With PBEsol, we obtain for K₃NaN₄Cl₂ [Cm] a bulk modulus K of 20 GPa.
With PBEsol, we obtain for In₄AlAs₄Sb [R3m] a bulk modulus K of 54 GPa.
Calculations on Zn₂GeTe₄ [I4̄] with HSEsol yield a bulk modulus K of 38 GPa.
With PBEsol, we obtain for ordered Hf₀.₂Zr₀.₈ [I4/m] a bulk modulus K of 98 GPa.
Calculations on NbVB8 [C2/m] with HSE06 yield a bulk modulus K of 264 GPa.
With MACE-MPA-0 (machine-learned potential), we obtain for K₂NaNbO₄ [I4̄] a bulk modulus K of 33 GPa.
Calculations on Na₂AgBi [Cmcm] with SevenNet-0 (machine-learned potential) yield a bulk modulus K of 21 GPa.
With r2SCAN, we obtain for TiMo₂ [Fmmm] a bulk modulus K of 208 GPa.
Calculations on Sn3TeSeI2 [Cm] with PET-OMAD-S (machine-learned potential) yield a bulk modulus K of 17 GPa.
Calculations on TaVMo₂ [C2/m] with SevenNet-0 (machine-learned potential) yield a bulk modulus K of 221 GPa.
With PET-OMat-S (machine-learned potential), we obtain for NiPd₂Cu₃P₆ [R3̄] a bulk modulus K of 121 GPa.
Calculations on BaCdO2 [R-3m] with PBEsol yield a bulk modulus K of 101 GPa.
Calculations on Pb₂BiI [R3̄m] with PET-OMAD-S (machine-learned potential) yield a bulk modulus K of 30 GPa.
With PBEsol, we obtain for K₄Na₂AsSb [P6̄m2] a bulk modulus K of 16 GPa.
Calculations on Na₂SnZrTe₄ [P2/m] with PET-OMAD-S (machine-learned potential) yield a bulk modulus K of 29 GPa.
With PET-OMAD-S (machine-learned potential), we obtain for Zr₂AgIn [Cmmm] a bulk modulus K of 101 GPa.